{"compound": "BaSrSb", "space_group": "P4/nmm, No. 129", "method": "r2SCAN", "electronic density of states near the Fermi level (within about 0.2 eV) [states/eV per atom]": 1.519}
{"compound": "Y2SiS", "space_group": "C2/m, No. 12", "method": "PBEsol", "theoretical bandgap energy [eV]": 0.00}